When Hg$_{2}$CdTe$_{3}$ (C2, no. 5) (uniaxially strained by -1.5% along [100]) is calculated with DFT (PBE), the strain energy E$_{s}$ is 0.504 meV atom⁻¹ and the uniaxial stress σ (positive in tension) is -0.307 GPa.
When ZnGePAs (I2$_{1}$2$_{1}$2$_{1}$, no. 24) (+2% axial strain along [010] at fixed cross-section) is calculated with SevenNet-l3i5 (machine-learned potential), the strain energy E$_{s}$ is 2.575 meV atom⁻¹ and the uniaxial stress σ (positive in tension) is 1.873 GPa.
When GeSi$_{5}$N$_{8}$ (I$\bar{4}$, no. 82) (uniaxially strained by +0.75% along [110]) is calculated with SevenNet-l3i5 (machine-learned potential), the strain energy E$_{s}$ is 0.668 meV atom⁻¹ and the uniaxial stress σ (positive in tension) is 2.799 GPa.
When In$_{4}$Ag$_{3}$ (I4/mmm, no. 139) (biaxially strained by -1.5% in the (001) plane) is calculated with PET-OMat-S (machine-learned potential), the strain energy E$_{s}$ is 2.075 meV atom⁻¹ and the mean biaxial stress (tension positive) is -1.116 GPa.
When Al4P2AsSb (P-42m) (-3.6% uniaxial strain along [110], other dimensions held) is calculated with GFN1-xTB (tight binding), the strain energy E$_{s}$ is 11.24 meV atom⁻¹ and the uniaxial stress σ (positive in tension) is -4.821 GPa.
We ran CHGNet 0.3.0 (machine-learned potential) on layered MnLi$_{2}$O$_{3}$ (uniaxially strained by +0.8% along [010]) and found that its strain energy E$_{s}$ is 0.263 meV atom⁻¹ and its uniaxial stress σ (positive in tension) is 1.177 GPa.
When delta-MoN (P6$_{3}$mc, no. 186) (uniaxially strained by -2% along [0001]) is calculated with MACE-MPA-0 (machine-learned potential), the strain energy E$_{s}$ is 7.290 meV atom⁻¹ and the uniaxial stress σ (positive in tension) is -11.43 GPa.
We ran r2SCAN meta-GGA on CsH$_{2}$PO$_{4}$ (P2$_{1}$/m, no. 11) (-4.5% axial strain along [001] at fixed cross-section) and found that its strain energy E$_{s}$ is 4.534 meV atom⁻¹ and its uniaxial stress σ (positive in tension) is -2.477 GPa.
We ran GFN1-xTB (tight binding) on AlGa$_{2}$PAs$_{2}$ (C2, no. 5) (+2.25% biaxial strain parallel to (001), zero out-of-plane strain) and found that its strain energy E$_{s}$ is 9.093 meV atom⁻¹ and its mean biaxial stress (tension positive) is 2.745 GPa.
We ran DFT (PBEsol) on Ba5In4S7Te4 (Imm2) (-1% biaxial strain in the (001) plane) and found that its strain energy E$_{s}$ is 1.481 meV atom⁻¹ and its mean biaxial stress (tension positive) is -0.729 GPa.
We ran SevenNet-0 (machine-learned potential) on NiRu (R$\bar{3}$m, no. 166) (biaxially strained by +1% in the (0001) plane) and found that its strain energy E$_{s}$ is 3.642 meV atom⁻¹ and its mean biaxial stress (tension positive) is 4.575 GPa.
When GaAlInSc$_{2}$N$_{5}$ (Cm, no. 8) (+3% biaxial strain parallel to (001), zero out-of-plane strain) is calculated with SevenNet-0 (machine-learned potential), the strain energy E$_{s}$ is 26.00 meV atom⁻¹ and the mean biaxial stress (tension positive) is 11.41 GPa.